First-principles data

| Compound | Space group | System | Theory | Remark | Result | measured |
|---|---|---|---|---|---|---|
| ScYO3 | C2/m | (100) surface, 11.6 Å film | PBEsol | - | CBM depth below vacuum 2.28 eV | - |
| Pt$_{2}$Pd$_{4}$GeSi$_{2}$ | Amm2, no. 38 | - | PBEsol | - | N(E) within ~0.2 eV of E$_{F}$ 0.214 states/eV per atom | - |
| RuCuAl$_{4}$ | R-3m, no. 166 | - | PET-OMat-S (machine-learned potential) | - | Hill shear modulus 30.94 GPa; Young's modulus (Voigt–Reuss–Hill average) 84.50 GPa; stiffness matrix element C11 144.9 GPa; stiffness matrix element C12 82.28 GPa; stiffness matrix element C13 81.84 GPa; stiffness matrix element C33 163.4 GPa | - |
| monoclinic sodium nickelate(100) slab | - | film 7.5 angstroms in thickness | PBEsol | doubtful: the cells may differ in a second way, such as a distortion that only some of them made, so their differences needn't come from the stated change | maximum site-projected spin moment 0.639 Bohr magnetons | - |
| In$_{2}$GeSiO$_{7}$ | Cm, no. 8 | - | PBEsol | - | mean atomic volume 12.5 Å³ per atom | - |
| tin carbide | P6$_{3}$mc, no. 186 | neutral lithium interstitial (Li$_{i}$), 48-atom supercell, Sn-rich conditions | r2SCAN+rVV10 | doubtful | formation energy 1.12 eV | - |
| Sn$_{3}$Ge$_{4}$Si$_{5}$ | P3m1, no. 156 | - | PBEsol | - | unit-cell edge length a 4.074 Å; c 20.26 Å | - |
| A15 niobium-germanium | - | tungsten incorporated on the niobium sublattice (WNb), site fraction 1/24 | r2SCAN+rVV10 | - | substitution energy E$_{sub}$ 0.43 eV | - |
| Al4AsP3 | Cm | - | PBEsol | - | harmonic average of the effective mass of holes over crystal directions 0.387 m0; mixing energy relative to AlAs and AlP in the P63mc structure 5.506 meV/atom | - |
| TiMoFe2 | P4/mmm | (110) surface, 8.3 Å film | LDA | - | magnetization M 0.11 μB/atom | - |
| Sc2GaAlO6 | R3 | neutral Al-on-Sc antisite (site 1 of 2), 40-atom cell, from the pure elements | PBE | - | formation energy 1.60 eV | - |
| Sc$_{3}$InN$_{4}$ | Pm-3m, no. 221 | - | PET-OMat-S (machine-learned potential) | - | formation energy per atom -1.36 eV per atom | - |
| AlGaN2 | Pca21 | (100) surface, 13.7 Å film | HSE06@PBE | - | ionization potential 6.55 eV | - |
| Si$_{4}$C$_{3}$Ge | P-4m2, no. 115 | - | PBEsol | - | unit-cell edge length a 3.207 Å; c 9.607 Å | - |
| hcp Ag | P63/mmc | (0001) surface, 12.0 Å film | SCC-DFTB (tight binding) | - | N(E) within ~0.2 eV of E$_{F}$ 0.364 states/eV per atom | - |
| KMgSb | P63mc | (10-10) surface, 8.3 Å film | PBE+D3(BJ) | - | ionization potential 2.63 eV | - |
| HfSSe | P3m1, no. 156 | bromine incorporated on the selenium sublattice (BrSe), site fraction 1/9 | r2SCAN | doubtful: it includes the strain energy of another functional's geometry | substitution energy E$_{sub}$ 0.01 eV | - |
| YRu2Si2 | I4/mmm | (100) surface, 8.3 Å film | r2SCAN | - | N(E) within ~0.2 eV of E$_{F}$ 0.622 states/eV per atom | - |
| rhombohedral bismuth(0001) slab | R-3m, no. 166 | film 15.5 angstroms in thickness | PBE+D3(BJ) | doubtful: it includes the strain energy of another functional's geometry | E$_{surf}$ 0.44 J/m² | Bi (phase not stated): mean surface energy 0.55 J/m² (523 K) |
| GaAl2As3 | P3m1 | - | r2SCAN+D4 | doubtful: it includes the strain energy of another functional's geometry | formation energy per atom -0.56 eV per atom | - |
| SnGeSi(001) slab | C2/m, no. 12 | film thickness: 16.0 Å, termination: H | PBEsol | - | N(E) within ~0.2 eV of E$_{F}$ 0.037 states/eV per atom | - |
| MnP-type platinum silicide(100) slab | - | film 5.7 angstroms in thickness | PBE | - | E$_{surf}$ 1.42 J/m² | - |
| CoNiIn2 | P4/mmm | - | r2SCAN | - | magnetization M 0.29 μB/atom | - |
| Ga$_{3}$AlN$_{2}$P$_{2}$ | P3m1, no. 156 | - | PBEsol | - | stiffness matrix element C33 244.1 GPa; stiffness matrix element C44 54.68 GPa; ν (Hill average) 0.270; Vickers hardness H$_{V}$ from an empirical formula 9.431 GPa | - |
| WMoSSe3 | P3m1 | - | rev-vdW-DF2 | - | calculated largest gap near E$_{F}$ 0.778 eV; calculated energy gap between occupied and unoccupied states 0.778 eV | - |
| FeB-type titanium monosilicide | Pnma, no. 62 | germanium incorporated on the silicon sublattice (GeSi), site fraction 1/16 | PBEsol | - | N(E) within ~0.4 eV of E$_{F}$ 0.402 states/eV per atom | - |
| NiZnSb(110) slab | F-43m, no. 216 | film 4.1 angstroms in thickness | PBEsol | - | average nearest-neighbor distance ⟨d$_{NN}$⟩ 2.400 Å; extent of the slab's atomic coordinates along the surface normal 2.388 Å; shortest interatomic contact 2.337 Å | - |
| TaWS4 | Cm | sheet, 2 layers | PBE | - | calculated band gap 0.00 eV | - |
| α-germanium monoselenide | Pnma, no. 62 | 2D slab, 2L | rev-vdW-DF2 | - | average nearest-neighbor distance ⟨d$_{NN}$⟩ 2.553 Å; vertical height h between the lowest and highest atoms 8.120 Å; average spacing between adjacent layers 5.544 Å | - |
| GeSiCSn | R3m | (11-20) surface, 5.7 Å film | PBE | - | E$_{surf}$ 1.07 J/m² | - |
| HfZr2N3 | P-3m1 | - | PET-OMAD-S (machine-learned potential) | - | lowest optical phonon frequency at Γ (imaginary shown as negative) 122.8 cm⁻¹ | - |
| PbSnSSe | R3m | (11-20) surface, 10.7 Å film | r2SCAN+rVV10 | - | E$_{surf}$ 0.47 J/m² | - |